Computed values

Q: What does r2SCAN give for monoclinic SbBO3 (P21/c, No. 14)?
A: The mass density is 4.26 g/cm³ and the cohesive energy is 5.39 eV per atom.

Q: What does r2SCAN give for Hf2ZnN (P63/mmc)?
A: The mass density is 11.67 g/cm³, the signed distance to the hull of all other phases (positive above) is 96 meV/atom, the cohesive energy is 5.79 eV per atom and the density of states at the Fermi energy is 0.37 per eV per atom.

Task: estimate the r2SCAN result for cubic Hg3Ca (Pm-3m, No. 221).
Answer: mass density 10.65 g/cm³, signed distance to the hull of all other phases (positive above) 28 meV/atom, cohesive energy 1.28 eV per atom and density of states at the Fermi energy 0.45 per eV per atom

Task: estimate the r2SCAN result for CsNaRhH5 (Ama2).
Answer: mass density 3.04 g/cm³ and cohesive energy 2.69 eV per atom

Q: What does r2SCAN give for orthorhombic Sb2SiO5 (Cmc21, No. 36)?
A: The mass density is 5.35 g/cm³, the signed distance to the hull of all other phases (positive above) is 59 meV/atom and the cohesive energy is 4.95 eV per atom.

Q: What does r2SCAN give for hexagonal Ni12Sc2P7 (P-6, No. 174)?
A: The mass density is 6.82 g/cm³, the signed distance to the hull of all other phases (positive above) is -27 meV/atom, the cohesive energy is 4.97 eV per atom and the density of states at the Fermi energy is 0.52 per eV per atom.

Q: What does r²SCAN+D4 give for Li2C3O6(OH)2 (C2/m)?
A: The mass density is 1.69 g/cm³.

Task: estimate the r2SCAN result for tetragonal W2Si (I4/mcm, No. 140).
Answer: mass density 15.20 g/cm³, signed distance to the hull of all other phases (positive above) 19 meV/atom, cohesive energy 7.00 eV per atom and density of states at the Fermi energy 0.54 per eV per atom

Task: estimate the r²SCAN+rVV10 result for monoclinic RhPtSe2I2 (P2/m, No. 10).
Answer: mass density 7.16 g/cm³, signed distance to the hull of all other phases (positive above) 93 meV/atom and cohesive energy 3.69 eV per atom

Task: estimate the rev-vdW-DF2 result for KCu2S2 (Imm2).
Answer: mass density 3.14 g/cm³ and density of states at the Fermi energy 0.339 per eV per atom

Task: estimate the r2SCAN result for orthorhombic AgBaO2 (Ama2, No. 40).
Answer: mass density 6.58 g/cm³, cohesive energy 4.22 eV per atom and density of states at the Fermi energy 0.099 per eV per atom

Task: estimate the r2SCAN result for tetragonal AlNaSiS4 (I-4, No. 82).
Answer: mass density 2.07 g/cm³

Q: What does r²SCAN+rVV10 give for rhombohedral PbRbF3 (R3c, No. 161)?
A: The mass density is 5.84 g/cm³, the signed distance to the hull of all other phases (positive above) is 24 meV/atom and the cohesive energy is 4.03 eV per atom.

Q: What does rev-vdW-DF2 give for orthorhombic TiHfF8 (Amm2, No. 38)?
A: The mass density is 4.93 g/cm³.

Task: estimate the r2SCAN result for monoclinic Pb2Cs2Si4O11 (C2, No. 5).
Answer: mass density 4.66 g/cm³ and cohesive energy 5.53 eV per atom

Task: estimate the r²SCAN+D4 result for tetragonal ScOCl (P4/nmm, No. 129).
Answer: mass density 3.31 g/cm³

Q: What does r2SCAN give for rhombohedral ZrLi2TeO6 (R3, No. 146)?
A: The mass density is 5.09 g/cm³, the signed distance to the hull of all other phases (positive above) is -2 meV/atom and the cohesive energy is 5.12 eV per atom.

Task: estimate the r2SCAN result for monoclinic HfGeTe3Se (P21/m, No. 11).
Answer: mass density 6.28 g/cm³, signed distance to the hull of all other phases (positive above) 40 meV/atom and cohesive energy 3.89 eV per atom

Q: What does r2SCAN give for TlCuHfS3 (Cmcm)?
A: The mass density is 7.00 g/cm³, the signed distance to the hull of all other phases (positive above) is -66 meV/atom and the cohesive energy is 4.70 eV per atom.

Task: estimate the r2SCAN result for DyBiOS2 (P4/nmm).
Answer: mass density 6.98 g/cm³ and signed distance to the hull of all other phases (positive above) 54 meV/atom

Task: estimate the r2SCAN result for orthorhombic YGe2 (Cmmm, No. 65).
Answer: mass density 6.07 g/cm³, signed distance to the hull of all other phases (positive above) 75 meV/atom, cohesive energy 4.57 eV per atom and density of states at the Fermi energy 0.28 per eV per atom

Task: estimate the r²SCAN+rVV10 result for trigonal In5MoSe2 (P-3m1, No. 164).
Answer: mass density 7.18 g/cm³, signed distance to the hull of all other phases (positive above) 79 meV/atom, cohesive energy 3.35 eV per atom and density of states at the Fermi energy 0.27 per eV per atom

Task: estimate the PBEsol result for triclinic Cu2LiNaO4 (P-1, No. 2).
Answer: mass density 4.38 g/cm³

Task: estimate the PBEsol result for tetragonal KZnSO4Cl (P4/n, No. 85).
Answer: mass density 2.91 g/cm³